Calculated properties

We ran PBE on monoclinic ordered AlAs₀.₇₅P₀.₂₅ in #6 and found that its longitudinal speed of sound in a polycrystal is 5.959 km/s, its transverse speed of sound in a polycrystal is 3.409 km/s and its elastic Debye temperature is 392.5 K.
When c-Si is calculated with RPBE, the longitudinal speed of sound in a polycrystal is 8.654 km/s, the transverse speed of sound in a polycrystal is 5.264 km/s and the elastic Debye temperature is 628.8 K. As measured, it has a longitudinal speed of sound of 8600 m/s, a transverse speed of sound of 5.344 km/s (cubic, 0 K) and a Debye temperature of 647 K (diamond, 0 K).
When GaSb-I is calculated with MACE-MPA-0 (machine-learned potential), the longitudinal speed of sound in a polycrystal is 3.943 km/s, the transverse speed of sound in a polycrystal is 2.180 km/s and the elastic Debye temperature is 233.1 K. Measurements on it find a longitudinal speed of sound of 4.26 km/s (298 K), a transverse speed of sound of 2.52 km/s and a Debye temperature of 265 K.
We ran PBE on cubic SnS₂ in #227 and found that its longitudinal speed of sound in a polycrystal is 4.141 km/s, its transverse speed of sound in a polycrystal is 2.449 km/s and its elastic Debye temperature is 278.2 K.
When cubic Ge₅C₃ in #215 is calculated with PBE, the longitudinal speed of sound in a polycrystal is 6.671 km/s, the transverse speed of sound in a polycrystal is 4.083 km/s and the elastic Debye temperature is 545.9 K.
When monoclinic ordered Ga₀.₅Al₀.₅As₀.₅Sb₀.₅ in #8 is calculated with PBE, the longitudinal speed of sound in a polycrystal is 4.644 km/s, the transverse speed of sound in a polycrystal is 2.690 km/s and the elastic Debye temperature is 297.3 K.
When trigonal ordered Ga₀.₅Al₁.₅BN₃ in #157 is calculated with PET-MAD-S 1.6 (machine-learned potential), the longitudinal speed of sound in a polycrystal is 10.64 km/s, the transverse speed of sound in a polycrystal is 6.157 km/s and the elastic Debye temperature is 981.9 K.
When zinc-blende ZnO is calculated with r²SCAN, the longitudinal speed of sound in a polycrystal is 5.979 km/s, the transverse speed of sound in a polycrystal is 2.677 km/s and the elastic Debye temperature is 394.9 K. When ZnO (P63mc) is measured, the longitudinal speed of sound is 6350 m/s, the transverse speed of sound is 2945 m/s (single crystal, thickness shear mode) and the Debye temperature is 416 K.
We ran MACE-MPA-0+D3(BJ) (machine-learned potential) on monoclinic AlInGa₄N₆ in #8 and found that its longitudinal speed of sound in a polycrystal is 7.044 km/s, its transverse speed of sound in a polycrystal is 4.025 km/s and its elastic Debye temperature is 583.9 K.
We ran PET-MAD-S 1.6 (machine-learned potential) on orthorhombic ordered In₀.₅Al₀.₂₅Ga₀.₂₅As₀.₇₅Sb₀.₂₅ in #25 and found that its longitudinal speed of sound in a polycrystal is 4.321 km/s, its transverse speed of sound in a polycrystal is 2.408 km/s and its elastic Debye temperature is 266.1 K.
We ran PET-OMat-S (machine-learned potential) on monoclinic SnGe₂Si₉ in #8 and found that its longitudinal speed of sound in a polycrystal is 6.666 km/s, its transverse speed of sound in a polycrystal is 3.974 km/s and its elastic Debye temperature is 467.4 K.
We ran PBE on zinc-blende Si₀.₅Ge₀.₅ and found that its longitudinal speed of sound in a polycrystal is 6.258 km/s, its transverse speed of sound in a polycrystal is 3.847 km/s and its elastic Debye temperature is 451.6 K.